Calculated properties

Q: What does HSE06 hybrid DFT give for CdSnCl6 [R-3, #148]?
A: The formation enthalpy is -1.0 eV atom⁻¹.

Task: estimate the r²SCAN+rVV10 result for Mg8S6TeSe [I-42m, #121].
Answer: formation enthalpy -1.6 eV atom⁻¹

Task: estimate the DFT (PBEsol) result for potassium fluorogermanate [P-3m1, #164].
Answer: formation enthalpy -2.8 eV atom⁻¹
Measurements on K2GeF6 (P-3m1) find a formation enthalpy of -2603 kJ/mol (298 K).

Q: What does r2SCAN meta-GGA give for BaSrZrS2Te2 [Cmcm]?
A: The formation enthalpy is -2.0 eV atom⁻¹.

Q: What does SevenNet-0 (machine-learned potential) give for Nb4MoGe3 [I4/mcm, #140]?
A: The formation enthalpy is -0.5 eV atom⁻¹.

Task: estimate the HSE06 hybrid DFT result for Zr3Au2Al [Fd-3m, #227].
Answer: formation enthalpy -0.5 eV atom⁻¹

Task: estimate the r2SCAN meta-GGA result for ZnCdHgO3 [C2/m, #12].
Answer: formation enthalpy -1.0 eV atom⁻¹

Q: What does PET-OMAD-S+D3(BJ) (machine-learned potential) give for ordered GaTe0.5S0.5 [C2/m, #12]?
A: The formation enthalpy is -0.5 eV atom⁻¹.

Task: estimate the r2SCAN meta-GGA result for In2B2As3Sb [Cm, #8].
Answer: formation enthalpy 0.1 eV atom⁻¹

Q: What does MS-PBEl give for TiNb3Al8 [Cm, #8] (remark: doubtful: it includes the strain energy of another functional's geometry)?
A: The formation enthalpy is -0.4 eV atom⁻¹.

Q: What does HSE06 hybrid DFT give for Ti2CoNiSi2 [Pmc21, #26] (remark: doubtful: it includes the strain energy of another functional's geometry)?
A: The formation enthalpy is -0.8 eV atom⁻¹.

Q: What does r2SCAN meta-GGA give for Mg4Ga2N [I41/amd, #141]?
A: The formation enthalpy is -0.4 eV atom⁻¹.

Q: What does HSE06+D3(BJ) give for ordered HfS0.5Te1.5 [C2/m, #12] (remark: doubtful: it includes the strain energy of another functional's geometry)?
A: The formation enthalpy is -1.2 eV atom⁻¹.

Task: estimate the r²SCAN-L result for FePt4 [I4/m, #87] (remark: doubtful: it includes the strain energy of another functional's geometry).
Answer: formation enthalpy -0.1 eV atom⁻¹

Q: What does r2SCAN meta-GGA give for Fe5Pt4Ni [Pmmm, #47] (remark: doubtful: it includes the strain energy of another functional's geometry)?
A: The formation enthalpy is -0.3 eV atom⁻¹.

Q: What does AM05 give for Rh3In [P63/mmc]?
A: The formation enthalpy is -0.1 eV atom⁻¹.

Task: estimate the TM result for WSiC2 [R3m] (remark: doubtful: it includes the strain energy of another functional's geometry).
Answer: formation enthalpy 0.2 eV atom⁻¹

Task: estimate the SG4 result for Rb8K4AsP3 [Imm2, #44].
Answer: formation enthalpy -0.1 eV atom⁻¹

Q: What does PET-OMAD-S (machine-learned potential) give for Ba4Mg4Bi2SbAsH4 [Pm, #6]?
A: The formation enthalpy is -0.7 eV atom⁻¹.

Task: estimate the SevenNet-0 (machine-learned potential) result for CeIr2Sn2 [P4/nmm, #129].
Answer: formation enthalpy -0.6 eV atom⁻¹

Task: estimate the DFT (PBEsol) result for TaWSi [P-62m].
Answer: formation enthalpy -0.5 eV atom⁻¹

Q: What does PET-OMat-S (machine-learned potential) give for Cu4MnTe4 [I-42m, #121]?
A: The formation enthalpy is -0.1 eV atom⁻¹.

Task: estimate the HSE06 hybrid DFT result for Mg2LaAu4Zn [R-3m, #166] (remark: doubtful: it includes the strain energy of another functional's geometry).
Answer: formation enthalpy -0.6 eV atom⁻¹

Q: What does DFT (PBEsol) give for Fe4CoGa [Cm, #8]?
A: The formation enthalpy is -0.1 eV atom⁻¹.